First-principles data

1. Ba₃O₉Tm₄ (R32, rhombohedral): r2SCAN (remark: without LO-TO splitting) highest phonon wavenumber at q = 0 (without LO–TO splitting) 692 1/cm
2. monoclinic O₇P₂Si, temp. 600 K: r2SCAN wavenumber below which modes carry 50% of the heat in a polycrystal with 100 nm grains 140 1/cm, wavenumber below which modes carry 90% of the heat in a polycrystal with 100 nm grains 520 1/cm
3. Ni₃O₈Zn₂ (P6₃mc, hexagonal), temp. 300 K: r2SCAN+U κ_L,a 16 W/m-K, lattice contribution to the b-axis thermal conductivity 16 W/m-K, lattice thermal conductivity along the c axis 9.8 W/m-K
4. K₂Mg(H₂P₂O₇)₂·2H₂O (P-1, triclinic): r2SCAN (remark: without LO-TO splitting) highest phonon wavenumber at q = 0 (without LO–TO splitting) 3445 1/cm
5. PbFCl-type FLaS: r2SCAN electron Fröhlich parameter α_e 1.74, electron polaron binding energy 75 meV, polaron effective mass m*_p (electron) 0.68 m0, dimensionless Fröhlich hole–phonon coupling constant 3.08, hole polaron stabilization energy 135 meV, average longitudinal optical (LO) phonon energy 42 meV
6. LaTe₂ (P4/nmm, tetragonal), mobile holes (h⁺): r2SCAN+SOC (remark: The undoped crystal's own electrons and holes change the coefficient by 10 μV/K or more up to 10²⁰ per cm³ at 300 K, up to 10²¹ at 600 K and up to 10²¹ at 900 K, and the second set's often at heavier doping and lower temperature too. Those values hang on the overlap, and on giving electrons and holes the same relaxation time. r2SCAN can close a real gap) Seebeck coefficient S at T = 900 K and doping concentration 1e+18 cm⁻³ 3 μV/K, Seebeck coefficient S at T = 900 K and doping concentration 1e+19 cm⁻³ 3 μV/K, Seebeck coefficient S at T = 900 K and doping concentration 1e+20 cm⁻³ 3 μV/K, Seebeck coefficient S at T = 900 K and doping concentration 1e+21 cm⁻³ 0 μV/K
7. FeMgO₆Sn₂ (P1, triclinic): r2SCAN+U shortest Fe–O bond length 2.03 Å, shortest Sn–O bond length 2.03 Å, shortest Mg–O bond length 2.05 Å
8. Mg2CdZnSe4 (I-42m), electrons: r2SCAN+SOC Seebeck coefficient S at T = 600 K and doping concentration 1e+18 cm⁻³ -361 μV/K, Seebeck coefficient S at T = 600 K and doping concentration 1e+19 cm⁻³ -176 μV/K, Seebeck coefficient S at T = 600 K and doping concentration 1e+20 cm⁻³ -55 μV/K